Computed values

Compound, Symmetry, Case, Method, Remark, Result
MgO, Fm-3m, "Re on Mg's site, charge +1, spin 1, about D4h symmetry, nucleus: Mg with 6 O at 2.06 to 2.15 Å, 3.02 Å from the atom with the most spin, mean of 8 alike", PBEsol on HSE06 geometries, "the sign means little, as η is near 1", CQ(²⁵Mg) -1.51 MHz
4H-SiC, "P6₃mc, no. 186", "gallium at the silicon position next to magnesium at the silicon position, 4H polytype, charge 0, spin 3/2, on the hexagonal site of Si and the quasi-cubic site of Si, about Cs symmetry, nucleus: Mg with 4 C at 2.08 to 2.17 Å, part of the defect, 2.08 Å from the atom with the most spin", HSE06, -, CQ(²⁵Mg) -3.18 MHz; quadrupole asymmetry parameter 0.69; Voronoi atomic spin population ρ 0.149 electrons; integrated s spin density inside the atomic PAW sphere -0.011 electrons; p-projected spin magnetization within the atom's PAW sphere 0.056 electrons; atomic d spin population ρd (PAW sphere) 0.021 electrons